Calculated properties

* tetragonal Ta8Nb8InSe6S (P4mm): r2SCAN+rVV10 ΔE_f -0.56 eV per atom
* orthorhombic ZnMo2O4 (Pbcm): r2SCAN+U ΔE_f -1.80 eV per atom
* trigonal Ba2SF2 (P-3m1): DFT-HSE06 calculated lowest direct bandgap 4.61 eV
* orthorhombic CsNd2CuSe4 (Cmcm): DFT-HSE06 atomic volume 29.4 Å³ per atom
* (116) tetragonal B4As3P surface (I-42m): DFT-r2SCAN (remark: may be polar) surface energy per unit area 1.72 J/m2
* orthorhombic Sr3PbMn4O10 (Pmn2_1): r2SCAN+U magnetic moment per atom 0.00 μB per atom
* trigonal NaPr9Si6O24S2 (P3): DFT-HSE06 (remark: 4f levels left out) calculated band gap E_g 4.27 eV
* (211) cubic Sr3YbO4 surface (Pm-3m): DFT-r2SCAN E_vac − E_F 2.48 eV
* NbI2 (I-4m2): optB86b-vdW spontaneous magnetization 0.00 T, absolute value of the spin polarization at E_F 0.00 %
* orthorhombic Er2TiTa2Si4 (Pnma): DFT-r2SCAN bulk elastic modulus 146 GPa
* tetragonal Li4RhH5 (I4/m): DFT-r2SCAN bulk elastic modulus 51 GPa
* RbLaZrO4 (P-421m): DFT-r2SCAN ΔE_f -3.31 eV per atom
* cubic Nb4Ge3 (I-43d): DFT-PBEsol magnetic moment per atom 0.00 μB per atom
* monoclinic Zn2BeTe3 (Cc): r2SCAN+rVV10 ΔE_f -0.50 eV per atom
* (121) orthorhombic Y3Cu4Si4 surface (Immm): DFT-r2SCAN surface energy per unit area 1.39 J/m2
* cubic YV31C32 (Pm-3m): DFT-r2SCAN atomic volume 9.1 Å³ per atom
* orthorhombic MgPtGa2 (Cmcm): DFT-r2SCAN theoretical density 8.75 g/cm^3, E_hull (compound itself excluded from the hull) -30 meV/atom, cohesive energy per atom 3.91 eV per atom, density of states at the Fermi level 0.32 per eV per atom
* orthorhombic Ti3O4 (Cmmm): DFT-r2SCAN shear modulus of elasticity 98 GPa, Young's modulus (Y) 251 GPa
* monoclinic HfMo8Al (C2/m): DFT-r2SCAN theoretical density 10.10 g/cm^3, E_hull (compound itself excluded from the hull) 103 meV/atom, cohesive energy per atom 5.55 eV per atom, density of states at the Fermi level 0.62 per eV per atom
* (100) orthorhombic ZrTi2N surface (Cmmm): DFT-r2SCAN surface energy per unit area 1.97 J/m2
* TiCl3F (I41/a): DFT-r2SCAN (remark: with most of the surface rearranged) elongation of the crystal's equilibrium form 1
* Zn3BeO4 (I-42m), interstitial Na: the study of a defect (r2SCAN, against HSE06's band edges) formation energy of the defect with the Fermi level at mid-gap, under growth conditions that favour it 2.12 eV, E_f(Na_i) at E_F = E_VBM + E_g/2 with μ_Na at its elemental value 1.45 eV
* rhombohedral Li3InV2O8 (R3): DFT-r2SCAN shear modulus of elasticity 20 GPa, Young's modulus (Y) 54 GPa
* (010) monoclinic Co2GeAs5 surface (C2/m), slab: large: RPBE RPBE ΔE_ads(*H) -0.06 eV, RPBE ΔE_ads(*S) -0.14 eV, hydrogen adsorption energy minus sulfur adsorption energy calculated with the RPBE functional 0.08 eV
* tetragonal BaAu4In4 (P4_2/nmc): DFT-r2SCAN theoretical density 10.37 g/cm^3, E_hull (compound itself excluded from the hull) 17 meV/atom, cohesive energy per atom 3.31 eV per atom, density of states at the Fermi level 0.43 per eV per atom
* (111) tetragonal Zr2VAl3 surface (P4/mmm): DFT-r2SCAN surface energy per unit area 1.76 J/m2
* tetragonal Fe4Co5Ge2 (P-4m2): DFT-r2SCAN largest local moment 3.05 μB, spontaneous magnetization 1.66 T, absolute value of the spin polarization at E_F 52 %, min(E_non-FM) − E_FM 26 meV per magnetic atom
* (211) cubic NiGa2 surface (Fm-3m), no spin: DFT-r2SCAN (remark: perhaps lowered by a distortion) surface energy per unit area 1.26 J/m2
* monoclinic Ga3BN4 (Cm), start: r²SCAN, carriers: electrons: G₀W₀@r2SCAN, with spin-orbit coupling where it matters, at 300 K m*_DOS (electrons, G0W0) 0.29 m_0
* (120) orthorhombic Mg3CdO4 surface (Pmn2_1): DFT-r2SCAN surface energy per unit area 1.32 J/m2
* triclinic Li7AlNb2O10 (P-1): DFT-HSE06 calculated lowest direct bandgap 5.76 eV, bandgap calculated with spin–orbit coupling (SOC) 5.60 eV
* Hg3Pt2Ir3Te6 (Cmcm): RPBE (remark: on (001)) E_pzc from RPBE -0.12 V, RPBE electric double-layer capacitance 15.1 μF/cm²